DFT results

formula & symmetry & case & theory & remark & result \\
\hline
tetragonal Cu$_{2}$AuTaTe$_{4}$ & P$\bar{4}$2m, No. 111 & temperature: 600, bands: hse06, carriers: electrons, doping: 19 & AMSET without the carriers' screening of phonons (r2SCAN's bands fitted to HSE06's, with spin-orbit coupling) & - & Seebeck coefficient calculated with AMSET at 600 K and an electron concentration of 10¹⁹ cm⁻³ -417 uV/K; maximum n-type power factor at 600 K (AMSET) 16.3 μW/(cm K²); AMSET power factor at 600 K and optimal electron doping along the most favourable axis 21.9 μW/(cm K²); best-to-worst-axis S²σ ratio at 600 K from AMSET, at the electron concentration that maximizes the best-axis S²σ 4.0; zT_max (n-type, 600 K, assumed κ$_{lat}$) 0.68 \\
Pt2GeP2S & Pca21 & - & hybrid DFT (HSE06) & - & maximum directional lattice thermal conductivity κ$_{lat}$ at T = 300 K (BTE with HSE06 force constants) 41.15 W/m-K \\
tetragonal BeSiP$_{2}$ (110) & I$\bar{4}$2d, No. 122 & - & r2SCAN+rVV10 & - & surface formation energy 1.36 J m⁻² \\
tetragonal ordered PtSe$_{0.2}$S$_{0.8}$ (122) & P4$_{2}$/m, No. 84 & - & DFT (r2SCAN) & may be polar & surface formation energy 1.10 J m⁻² \\
HfZnGa2 & P4/mmm & start: r²SCAN & G0W0 from r2SCAN & - & G0W0 quasiparticle lifetime of electrons 2 eV above the Fermi level 15.2 fs; G0W0 electron inelastic scattering length at 2 eV 10.0 nm; inelastic lifetime τ of 2 eV holes in the G0W0 approximation 17.7 fs; inelastic mean free path (IMFP) of 2 eV holes from G₀W₀ 12.2 nm; G0W0 electron inelastic scattering length at 5 eV 1.8 nm \\
ThMgAsN & P3m1 & - & DFT (r2SCAN) & - & bulk modulus 100 GPa \\
SmPd4Ag4 & No. 139 & - & DFT (r2SCAN) & 4f levels left out & computed bandgap 0.00 eV \\
monoclinic RbBa$_{3}$Ca$_{12}$Nb$_{16}$O$_{48}$ & Pm, No. 6 & - & DFT (r2SCAN) & - & formation enthalpy -3.03 eV/atom \\
monoclinic ZnAl$_{2}$ZrN$_{4}$ & Pc, No. 7 & - & DFT (r2SCAN) & - & net magnetization 0.00 μB/atom \\
tetragonal NaZnSb (sodium zinc antimonide) & P4/nmm, No. 129 & - & DFT (r2SCAN) & - & net magnetization 0.00 μB/atom \\
orthorhombic GaV$_{3}$O$_{6}$F$_{2}$ & Pmm2, No. 25 & - & r2SCAN+U & - & bulk modulus 177 GPa \\
tetragonal ThBeB$_{3}$ & P4/mbm, No. 127 & - & DFT (r2SCAN) & - & formation enthalpy -0.49 eV/atom \\